First-principles data

| Crystal | Space group | Case | Functional | Remark | Mean first-shell distance at the Ge site [angstrom] |
|---|---|---|---|---|---|
| zinc germanium nitride | R3m, #160 | with the lattice vectors of ZnSiN2 | PBE+D3(BJ) | doubtful | 1.746 |